O3 Sb1 Tl1 (space group P2₁3, #198)
functional: r2SCAN meta-GGA
formation energy: -1.3 eV atom⁻¹

η-Mo₃Ni₃C
functional: r2SCAN meta-GGA
density: 9.52 g/cm³
decomposition energy (negative if stable): 45 meV atom⁻¹
cohesive energy of the solid: 5.54 eV atom⁻¹
DOS at the Fermi level: 1.10 per eV per atom